Compound	Case	Theory	Remark	Result
hydroxylated α-quartz SiO2(10-10) with 7.6 vicinal silanol groups per nm²	C atom (in C5H16NSi, which has no bond to the surface; bonded to 3 H and N; one of 2 alike) of reacted SiMe3(NMe2) (turned into C5H16NSi (with H from the slab, with no bond to the surface)), adsorbate coverage of 0.76 per nm²	HSE06 ΔSCF on r2SCAN+rVV10 geometries	not checked against measurements; other products may be lower	EB(C 1s) − EB(C 1s of C bonded to 3 H and one N in SiMe3(NMe2) gas) 1.04 eV
monoclinic HfO2(-111) hydroxylated to 2.3 bridged and 2.3 terminal OH groups/nm²	C atom (in C13H17HfO; bonded to 3 H and C; one of 2 alike) of the adsorbed product of the step O-H* + Hf(MeCp)2Me(OMe) → O-Hf(MeCp)2(OMe)* + CH4, adsorbate coverage of 0.76 per nm²	r2SCAN ΔSCF on r2SCAN+rVV10 geometries	not checked against measurements; the product may have lower forms	core-level C 1s binding-energy shift (relative to C bonded to 3 H and C in gaseous Hf(MeCp)2Me(OMe)) -0.24 eV
clean W(110)	C atom (in CH3; bonded to 3 H, and to 3 W of the surface) of the adsorbed product of the step AlMe2(OiPr) → AlMe(OiPr)* + Me*, adsorbate coverage of 0.88 per nm²	r2SCAN ΔSCF on r2SCAN+rVV10 geometries	not checked against measurements; the product may have lower forms	ΔBE (C 1s, adsorbate-free surface WF added) vs. C bonded to 3 H and Al in the gas-phase DMAI monomer, AlMe2(OiPr) -0.18 eV; initial-state part of the C 1s shift (relative to C bonded to 3 H and Al in gaseous AlMe2(OiPr), after adding the adsorbate-free surface's work function) 3.05 eV; final-state (screening) part of the C 1s shift (relative to C bonded to 3 H and Al in gaseous AlMe2(OiPr), after adding the adsorbate-free surface's work function) -3.23 eV
hydroxylated (0001) surface of α-Al2O3 with a bridging OH density of 15.3 nm⁻²	C atom (in a molecule with no bond to the surface; bonded to 4 C; C-C 1.51 to 1.54 Å) of intact adsorbed 2,2,6,6-tetramethyl-3,5-heptanedione (enol), adsorbate coverage of 0.73 per nm²	r2SCAN ΔSCF on r2SCAN+rVV10 geometries	not checked against measurements	core-level C 1s binding-energy shift (relative to C bonded to 4 C in gaseous Hthd, 1.51, 1.53, 1.54 and 1.54 Å from its heavy neighbours) -0.30 eV; initial-state part of the C 1s shift (relative to C bonded to 4 C in gaseous Hthd, 1.51, 1.53, 1.54 and 1.54 Å from its heavy neighbours) 0.36 eV; final-state (screening) part of the C 1s shift (relative to C bonded to 4 C in gaseous Hthd, 1.51, 1.53, 1.54 and 1.54 Å from its heavy neighbours) -0.66 eV
Ru(0001) with one hcp-bound O atom per four top-layer Ru atoms (2×2 periodicity)	C atom (bonded to H, 2 C and Ru; one of 5 alike) of intact adsorbed (benzene)(1,3-cyclohexadiene)ruthenium, adsorbate coverage of 0.99 per nm²	r2SCAN ΔSCF on r2SCAN+rVV10 geometries	not checked against measurements; partly dissociated, with a bond stretched by over 18%; at best metastable, as a reacted form is lower	core-level C 1s binding-energy shift (relative to C bonded to H, 2 C and Ru in gaseous Ru(C6H6)(chd), a weighted mean over 10 such atoms, after adding the adsorbate-free surface's work function) -0.07 eV; initial-state part of the C 1s shift (relative to C bonded to H, 2 C and Ru in gaseous Ru(C6H6)(chd), a weighted mean over 10 such atoms, after adding the adsorbate-free surface's work function) 1.81 eV; final-state (screening) part of the C 1s shift (relative to C bonded to H, 2 C and Ru in gaseous Ru(C6H6)(chd), a weighted mean over 10 such atoms, after adding the adsorbate-free surface's work function) -1.88 eV
amorphous Si3N4 surface with F and NH densities of 4.3 and 4.3 nm⁻², respectively	C atom (bonded to 3 H and Ga; one of 3 alike) of intact adsorbed GaMe3, adsorbate coverage of 0.86 per nm²	PBEsol ΔSCF on r2SCAN+rVV10 geometries	not checked against measurements; one small patch, and a learned potential made the glass; the surface is metastable, as it has a lower form	C 1s BE shift relative to C coordinated to 3 H and one Ga in trimethylgallium (TMG) vapor -1.67 eV
hydrogen-passivated Si(111) surface with one H per outermost Si atom	C atom (in C3H7O; bonded to 3 H and C; one of 2 alike) of reacted acetone (turned into C3H7O (with H from the slab, on Si)), adsorbate coverage of 0.87 per nm²	PBEsol ΔSCF on r2SCAN+rVV10 geometries	not checked against measurements; other products may be lower	core-level C 1s binding-energy shift relative to C bonded to 3 H and C in gaseous acetone -1.68 eV
Mo(110), with half a layer of O in threefold hollows (2×1)	C atom (in C12H27HfO3; bonded to O and 3 C; one of 3 alike) of reacted Hf(OtBu)4 (split into C12H27HfO3 (on O) and C4H9O (on Mo)), coverage 0.55 per nm²	RPBE ΔSCF on r2SCAN+rVV10 geometries	not checked against measurements; other products may be lower	core-level C 1s binding-energy shift (relative to C bonded to O and 3 C in gaseous Hf(OtBu)4, after adding the adsorbate-free surface's work function) -0.42 eV